Simulation summary

[r2SCAN-D4/SMD//B3LYP-D4] aqueous cleavage of the Si-O bond of Si(CH2SiH3)(OH)2-OSiH3 (a cluster model of a low-k film or a silane's monolayer) by F⁻, 3 further explicit waters, etchant at 1 mol/L, associative path (remark: this method missed its lab check; the change with temperature is unreliable): log₁₀(k_TST/s⁻¹) per bond (80 °C, [etchant] = 1 M) = 2.5
[r2SCAN-D4/SMD//B3LYP-D4] nucleophilic attack by F⁻(aq) on the SiON model cluster Si(OSiH₃)₂(NH₂)-NHSiH₃ with rupture of the Si–N bond, 3 further explicit waters, etchant at 1 mol/L, associative path (remark: this method missed its lab check; the change with temperature is unreliable; ωB97M-V's Si-N barriers are far below those from measured etch rates): log₁₀(k_TST/s⁻¹) per bond (80 °C, [etchant] = 1 M) = 0.1
[ωB97M-V/C-PCM//B3LYP-D4] the aqueous cleavage of the Si-N bond of Si(OH)3-NHCH3 (a cluster model of SiCN) by HF with H3O⁺, 3 further explicit waters, etchant at 1 mol/L, its parts already together, associative path (remark: this method missed its lab check; the change with temperature is unreliable; ωB97M-V's Si-N barriers are far below those from measured etch rates): log10 of the reaction rate per bond in 1/s from the Eyring equation at 80 °C with the preassociated etchant complex at 1 M = 8.4
[DLPNO-CCSD(T)/CBS//B3LYP-D4 plus ωB97M-V/SMD solvation] rupture of the Si–Cl bond in SiCl(OH)₂-Cl on reaction with F⁻ in aqueous medium, 3 further explicit waters, etchant at 1 mol/L, associative path (remark: this method missed its lab check; the change with temperature is unreliable): log₁₀(k_TST/s⁻¹) per bond (80 °C, [etchant] = 1 M) = 5.9
[ωB97M-V/C-PCM//B3LYP-D4] aqueous cleavage of the Si-O bond of Si(OSiH3)2(SiH3)-OSiH3 (a cluster model of silicon's native oxide) by OH⁻, 3 further explicit waters, etchant at 1 mol/L, associative path (remark: this method missed its lab check; the change with temperature is unreliable): log₁₀(k_TST/s⁻¹) per bond (80 °C, [etchant] = 1 M) = 4.4
[ωB97M-V/C-PCM//B3LYP-D4] cleavage of the Si–Si bond in the Si cluster model Si(SiH₃)₂(OH)-SiH₃ by aqueous F⁻, 3 further explicit waters, etchant at 1 mol/L, associative path (remark: this method missed its lab check; the change with temperature is unreliable): log₁₀(k_TST/s⁻¹) per bond (80 °C, [etchant] = 1 M) = 2.6
[ωB97M-V/C-PCM//B3LYP-D4] aqueous cleavage of the Sn-O bond of Sn(OH)3-OSn(OH)2CH3 (a cluster model of a tin-oxo resist) by acid hydrolysis with H3O⁺, 3 further explicit waters, etchant at 1 mol/L, hydrolysis (remark: this method missed its lab check; the change with temperature is unreliable; the metal has fewer neighbors than in many solids, so may react far more easily than its film; the metal may hold too few waters; ωB97M-V's barriers on metals are below measured ones; forms with a further bridge, which can be much lower, were left out): log₁₀(k_TST/s⁻¹) per bond (80 °C, [etchant] = 1 M) = 3.9, log₁₀(k_TST/s⁻¹) per bond (160 °C, [etchant] = 1 M) = 5.5
[ωB97M-V/C-PCM//B3LYP-D4] the aqueous cleavage of the Si-C bond of Si(OH)2F-CH3 (a cluster model of a low-k organosilicate) by HF2⁻, 3 further explicit waters, etchant at 1 mol/L, direct path with no adduct (remark: this method missed its lab check; the change with temperature is unreliable): log₁₀(k_TST/s⁻¹) per bond (80 °C, [etchant] = 1 M) = -10.8
[LC-ωPBE-D3(BJ)/SMD//B3LYP-D4] the aqueous cleavage of the Zn-O bond of Zn(OH)(H2O)2-OZn(OH)(H2O)2 (a cluster model of an oxide of In, Ga, Zn or Sn, such as IGZO or ITO) by H2PO4⁻, 3 further explicit waters, etchant at 1 mol/L, a path on which the metal first binds the new group (remark: this method missed its lab check; the change with temperature is unreliable; the metal has fewer neighbors than in many solids, so may react far more easily than its film; the metal may hold too few waters; ωB97M-V's barriers on metals are below measured ones; forms with a further bridge, which can be much lower, were left out): log₁₀(k_TST/s⁻¹) per bond (80 °C, [etchant] = 1 M) = 9.1, log₁₀(k_TST/s⁻¹) per bond (160 °C, [etchant] = 1 M) = 9.8
[PBE0-D3(BJ)/SMD//B3LYP-D4] reaction of SiCl₃-Cl with aqueous H₃O⁺ that breaks the Si-Cl bond by acid hydrolysis, 3 further explicit waters, etchant at 1 mol/L, associative path (remark: this method missed its lab check; the change with temperature is unreliable; probably too high, as the hydronium must stay beside the bond): log₁₀(k_TST/s⁻¹) per bond (80 °C, [etchant] = 1 M) = -1.1, log₁₀(k_TST/s⁻¹) per bond (160 °C, [etchant] = 1 M) = -0.4
[r2SCAN-D4/SMD//B3LYP-D4] the aqueous oxidation of the Ge-Ge bond of GeH2(GeH3)-GeH3 (a cluster model of germanium) by Cl2, 3 further explicit waters, etchant at 1 mol/L, one-step oxidation (remark: this method missed its lab check; the change with temperature is unreliable; ωB97M-V's barriers for Ge and SiGe are far above those from measured etch rates): log₁₀(k_TST/s⁻¹) per bond (80 °C, [etchant] = 1 M) = 2.3
[LC-ωPBE-D3(BJ)/SMD//B3LYP-D4] the aqueous cleavage of the Si-Si bond of SiH(OH)-Si on an edge of a ten-atom cage cut from silicon and capped with H, as on a (100) face (a cluster model of silicon) by HF, 3 further explicit waters, etchant at 1 mol/L, associative path (remark: this method missed its lab check; the change with temperature is unreliable): log₁₀(k_TST/s⁻¹) per bond (80 °C, [etchant] = 1 M) = -1.9
[r2SCAN-D4/SMD//B3LYP-D4] the aqueous cleavage of the Si-Si bond of SiH2(SiH3)-SiH3 (a cluster model of silicon) by water, 3 further explicit waters, in pure water, direct path with no adduct (remark: this method missed its lab check; the change with temperature is unreliable): per-bond log10 TST rate (rate in s⁻¹) in water alone at T = 80 °C = -6.8, per-bond log10 TST rate (rate in s⁻¹) in water alone at T = 160 °C = -4.6
[LC-ωPBE-D3(BJ)/SMD//B3LYP-D4] aqueous cleavage of the Si-O bond of Si(OSi(OH)3)2F-OSi(OH)3 (a cluster model of SiO2) by water, 3 further explicit waters, in pure water, associative path (remark: this method missed its lab check; the change with temperature is unreliable): per-bond log10 TST rate (rate in s⁻¹) in water alone at T = 80 °C = 3.2, per-bond log10 TST rate (rate in s⁻¹) in water alone at T = 160 °C = 3.2
[PBE0-D3(BJ)/SMD//B3LYP-D4] cleavage of the Hf–O bond by H₂O₂ (O–O bond retained) in water for the Hf(OH)₂F-OHf(OH)₃ cluster model of HfO₂, 3 further explicit waters, etchant at 1 mol/L, a path on which the metal first binds the new group (remark: this method missed its lab check; the change with temperature is unreliable; the metal has fewer neighbors than in many solids, so may react far more easily than its film; the metal may hold too few waters; ωB97M-V's barriers on metals are below measured ones; forms with a further bridge, which can be much lower, were left out): log₁₀(k_TST/s⁻¹) per bond (80 °C, [etchant] = 1 M) = 5.6
[LC-ωPBE-D3(BJ)/SMD//B3LYP-D4] aqueous cleavage of the Si-O bond of Si(CH3)3-OSiH3 (a cluster model of a low-k organosilicate) by HO2⁻ (keeping its O-O bond), 3 further explicit waters, etchant at 1 mol/L, associative path (remark: this method missed its lab check; the change with temperature is unreliable): log₁₀(k_TST/s⁻¹) per bond (80 °C, [etchant] = 1 M) = 1.3
[r2SCAN-D4/SMD//B3LYP-D4] oxidative attack of peracetic acid on the Si–Ge bond of SiH₂F–GeH₃ (a cluster mimicking SiGe) in aqueous medium, 3 further explicit waters, etchant at 1 mol/L, multistep oxidation (remark: this method missed its lab check; the change with temperature is unreliable; ωB97M-V's barriers for Ge and SiGe are far above those from measured etch rates): log₁₀(k_TST/s⁻¹) per bond (80 °C, [etchant] = 1 M) = 7.0
[LC-ωPBE-D3(BJ)/SMD//B3LYP-D4] Si–H bond-breaking reaction of Si(GeH₃)F₂–H, a cluster model for SiGe, with OH⁻(aq), 3 further explicit waters, etchant at 1 mol/L, associative path (remark: this method missed its lab check; the change with temperature is unreliable; another path, with a much lower barrier, may be taken instead): log₁₀(k_TST/s⁻¹) per bond (80 °C, [etchant] = 1 M) = 1.0
[LC-ωPBE-D3(BJ)/SMD//B3LYP-D4] aqueous cleavage of the Si-N bond of Si(NH2)-NH at a corner of the cage Si4(NH)6, whose other corners bear H (a cluster model of silicon nitride) by water, 3 further explicit waters, in pure water, associative path (remark: this method missed its lab check; the change with temperature is unreliable; ωB97M-V's Si-N barriers are far below those from measured etch rates): per-bond log10 TST rate (rate in s⁻¹) in water alone at T = 80 °C = 0.7, per-bond log10 TST rate (rate in s⁻¹) in water alone at T = 160 °C = 1.4
[DLPNO-CCSD(T)/CBS//B3LYP-D4 plus ωB97M-V/SMD solvation] hydrolysis of the Si–Br bond in Si(SiH₃)₃–Br (a cluster model of halogen-etched silicon) in aqueous solution, 3 further explicit waters, in pure water, associative path (remark: this method missed its lab check; the change with temperature is unreliable; rough, as its top isn't a saddle): per-bond log10 TST rate (rate in s⁻¹) in water alone at T = 80 °C = 6.8, per-bond log10 TST rate (rate in s⁻¹) in water alone at T = 160 °C = 6.3
[LC-ωPBE-D3(BJ)/SMD//B3LYP-D4] the aqueous cleavage of the Si-N bond of Si(NH2)3-NHSiH3 (a cluster model of silicon nitride) by OH⁻, 3 further explicit waters, etchant at 1 mol/L, associative path (remark: this method missed its lab check; the change with temperature is unreliable; ωB97M-V's Si-N barriers are far below those from measured etch rates): log₁₀(k_TST/s⁻¹) per bond (80 °C, [etchant] = 1 M) = 0.9
[PBE0-D3(BJ)/SMD//B3LYP-D4] Si-N bond breaking by aqueous NH₄⁺/HF₂⁻ etchant in the Si nitride model cluster Si(NH₂)₂(OH)-NHSiH₃, 3 further explicit waters, etchant at 1 mol/L, its parts already together, associative path (remark: this method missed its lab check; the change with temperature is unreliable; probably overstates the barrier, as another protonated group would leave first; ωB97M-V's Si-N barriers are far below those from measured etch rates): log10 of the reaction rate per bond in 1/s from the Eyring equation at 80 °C with the preassociated etchant complex at 1 M = 6.2
[LC-ωPBE-D3(BJ)/SMD//B3LYP-D4] HF₂⁻-mediated Ge–Ge scission of GeH(GeH₃)(SiH₃)-GeH₃ (a cluster representing SiGe) in aqueous medium, 3 further explicit waters, etchant at 1 mol/L, direct path with no adduct (remark: this method missed its lab check; the change with temperature is unreliable; ωB97M-V's barriers for Ge and SiGe are far above those from measured etch rates): log₁₀(k_TST/s⁻¹) per bond (80 °C, [etchant] = 1 M) = -13.0
[r2SCAN-D4/SMD//B3LYP-D4] the aqueous oxidation of the Si-Si bond of SiH-Si under the dimer of a nine-atom cage cut from Si(100) and capped with H (a cluster model of silicon) by H2O2, 3 further explicit waters, etchant at 1 mol/L, multistep oxidation (remark: this method missed its lab check; the change with temperature is unreliable): log₁₀(k_TST/s⁻¹) per bond (80 °C, [etchant] = 1 M) = -0.3
[PBE0-D3(BJ)/SMD//B3LYP-D4] Si nitride Si-N bond cleavage by F⁻ (Si(OH)₃-NHSiH₃ cluster, water as solvent), no further explicit waters, etchant at 1 mol/L, associative path (remark: this method missed its lab check; the change with temperature is unreliable; with so few waters the separated reactants lie too high, so the etchant seems too reactive; ωB97M-V's Si-N barriers are far below those from measured etch rates): log₁₀(k_TST/s⁻¹) per bond (80 °C, [etchant] = 1 M) = 2.4
[LC-ωPBE-D3(BJ)/SMD//B3LYP-D4] H₂O₂ oxidation of the Si–H bond of the Si model cluster Si(SiH₃)(OH)₂–H in water, 3 further explicit waters, etchant at 1 mol/L, multistep oxidation (remark: this method missed its lab check; the change with temperature is unreliable): log₁₀(k_TST/s⁻¹) per bond (80 °C, [etchant] = 1 M) = -9.7
[r2SCAN-D4/SMD//B3LYP-D4] acidic Sn–O hydrolysis (cluster: Sn(OH)₃-OSn(OH)₃, model for: SnO₂, etchant: aq. H₃O⁺), 2 further explicit waters, etchant at 1 mol/L, hydrolysis (remark: this method missed its lab check; the change with temperature is unreliable; the metal has fewer neighbors than in many solids, so may react far more easily than its film; the metal may hold too few waters; ωB97M-V's barriers on metals are below measured ones; forms with a further bridge, which can be much lower, were left out): log₁₀(k_TST/s⁻¹) per bond (80 °C, [etchant] = 1 M) = 4.4, log₁₀(k_TST/s⁻¹) per bond (160 °C, [etchant] = 1 M) = 5.8
[LC-ωPBE-D3(BJ)/SMD//B3LYP-D4] aqueous reaction SiF₃-N(SiH₃)₂ + H₂PO₄⁻ (Si–N scission, SiN_x cluster model), 3 further explicit waters, etchant at 1 mol/L, associative path (remark: this method missed its lab check; the change with temperature is unreliable; another path, with a much lower barrier, may be taken instead; ωB97M-V's Si-N barriers are far below those from measured etch rates): log₁₀(k_TST/s⁻¹) per bond (80 °C, [etchant] = 1 M) = 6.0, log₁₀(k_TST/s⁻¹) per bond (160 °C, [etchant] = 1 M) = 5.4
[ωB97M-V/C-PCM//B3LYP-D4] reaction of SiH₃-Br with aqueous H₃O⁺ that breaks the Si-Br bond by acid hydrolysis, 3 further explicit waters, etchant at 1 mol/L, associative path (remark: this method missed its lab check; the change with temperature is unreliable; rough, as its top isn't a saddle; probably too high, as the hydronium must stay beside the bond): log₁₀(k_TST/s⁻¹) per bond (80 °C, [etchant] = 1 M) = 2.1, log₁₀(k_TST/s⁻¹) per bond (160 °C, [etchant] = 1 M) = 2.5
[LC-ωPBE-D3(BJ)/SMD//B3LYP-D4] cleavage of the In–O bond by H₂O₂ (O–O bond retained) in water for the In(OH)₂(H₂O)-OIn(OH)₂(H₂O) cluster model of In₂O₃, 3 further explicit waters, etchant at 1 mol/L, a path on which the metal first binds the new group (remark: this method missed its lab check; the change with temperature is unreliable; the metal has fewer neighbors than in many solids, so may react far more easily than its film; the metal may hold too few waters; ωB97M-V's barriers on metals are below measured ones; forms with a further bridge, which can be much lower, were left out): log₁₀(k_TST/s⁻¹) per bond (80 °C, [etchant] = 1 M) = 6.9
[r2SCAN-D4/SMD//B3LYP-D4] silicon–chlorine bond cleavage by H₃PO₄ in aqueous media on a halogen-etched silicon surface modeled as a Si(SiH₃)₃–Cl cluster, 3 further explicit waters, etchant at 1 mol/L, associative path (remark: this method missed its lab check; the change with temperature is unreliable; rough, as its top isn't a saddle): log₁₀(k_TST/s⁻¹) per bond (80 °C, [etchant] = 1 M) = 0.8, log₁₀(k_TST/s⁻¹) per bond (160 °C, [etchant] = 1 M) = 1.2
[PBE0-D3(BJ)/SMD//B3LYP-D4] Al-O bond scission in Al(OH)₂(H₂O)-OSi(OH)₃ (Al silicate cluster model) by H₂O₂ in water without O-O bond cleavage, 3 further explicit waters, etchant at 1 mol/L, a path on which the metal first binds the new group (remark: this method missed its lab check; the change with temperature is unreliable; the metal has fewer neighbors than in many solids, so may react far more easily than its film; the metal may hold too few waters; ωB97M-V's barriers on metals are below measured ones; forms with a further bridge, which can be much lower, were left out): log₁₀(k_TST/s⁻¹) per bond (80 °C, [etchant] = 1 M) = 3.0